{"compound": "thermal ALD of Rh on Rh(111) using (EtCp)Rh(CO)2 followed by HCHO", "system": "doses: 10 Pa for 2 s then 100 Pa for 10 s, with 5 s purges", "method": "a mean-field microkinetic model on RPBE//rev-vdW-DF2 (worse than guessing on published processes)", "remark": "this model missed its lab check; the model has no sink for the precursor's carbon, so any that stays limits growth; unlimited, CVD-like growth from an endless supply of gas, with solid C favoured; may be a numerical spike", "net Rh loading per cycle at T = 100 °C [atoms/nm²]": 3.2}